1. BaMg2Ag [Cmcm]: DFT (r2SCAN) ⟨q_Bader⟩(Ba) 1.07 e, ⟨q_Bader⟩(Mg) 0.78 e, ⟨q_Bader⟩(Ag) -2.63 e